First-principles data

crystal, case, theory, remark, surface distortion energy [eV], deformation energy of the adsorbate [eV], "interaction energy (E_int) of the distorted fragments, adsorbate and surface [eV]", "ΔEc,nl on adsorption (nonlocal dispersion term) [eV]", change in zero-point energy upon adsorption [eV], largest harmonic wavenumber of the adsorbed species [cm^-1]
MoCl5 on a-Si3N4 with 4.3 NH2 and 4.3 NH per nm², "coverage 0.86 per nm², intact", r2SCAN+rVV10, "one small patch, and a learned potential made the glass; the surface is metastable, as it has a lower form", 0.67, 0.77, -3.05, -0.55, 0.02, 383